bulk Cu (space group Fm-3m), etch reaction Cu(s) + HCl(g) + PMe3(g) → CuCl(PMe3)(g) + 0.5 H2(g) by rev-vdW-DF2//r²SCAN+rVV10 (remark: only r2SCAN+rVV10 has a lab check's verdict) -> overall reaction energy per atom removed -0.32 eV
NiCl2(s) (space group R-3m), etch reaction NiCl2(s) + 2 NH3(g) → NiCl2(NH3)2(g) by r²SCAN+rVV10 (remark: another spin state is close in energy) -> overall reaction energy per atom removed 0.13 eV
InF3(s) (space group R-3c), etch reaction InF3(s) + 2 HI(g) → InFI2(g) + 2 HF(g) by RPBE//r²SCAN+rVV10 (remark: only r2SCAN+rVV10 has a lab check's verdict) -> overall reaction energy per atom removed 0.08 eV
MnCl2(s) (space group R-3m), etch reaction MnCl2(s) + 2 pyridine(g) → MnCl2(py)2(g) (py = pyridine) by rev-vdW-DF2//r²SCAN+rVV10 (remark: only r2SCAN+rVV10 has a lab check's verdict) -> overall reaction energy per atom removed -0.25 eV
fluorinated (10-10)-oriented wurtzite ZnO, fluorine areal density 11.9×10¹⁴ cm⁻², reaction Zn* + 2 F* + NH3(g) → Zn vacancy + ZnF(NH2)(g) + HF(g) at a top Zn atom (originally bonded to 4 F and 1 O), surface unit cell of 1.34 nm² by RPBE//r²SCAN+rVV10 (remark: r2SCAN+rVV10 missed its lab check on which materials etch; the surface is metastable, as it has a lower form) -> overall reaction energy per atom removed 1.86 eV
La2O3(s) (space group P-3m1), etch reaction 1/2 La2O3(s) + 3 Hacac(g) → La(acac)3(g) + 1.5 H2O(g) by RPBE//r²SCAN+rVV10 (remark: only r2SCAN+rVV10 has a lab check's verdict) -> overall reaction energy per atom removed -0.94 eV
SrF2(s) (space group Fm-3m), etch reaction SrF2(s) + 2 Hacac(g) → Sr(acac)2(g) + 2 HF(g) by RPBE//r²SCAN+rVV10 (remark: only r2SCAN+rVV10 has a lab check's verdict) -> overall reaction energy per atom removed 2.58 eV
clean CoO(100), reaction Co* + 2 Hhfac(g) → Co vacancy holding 2 H + Co(hfac)2(g) at a top Co atom (originally bonded to 5 O), surface unit cell of 1.42 nm² by RPBE//r²SCAN+rVV10 (remark: r2SCAN+rVV10 missed its lab check on which materials etch; a structure isn't fully relaxed; another spin state is close in energy) -> overall reaction energy per atom removed -0.97 eV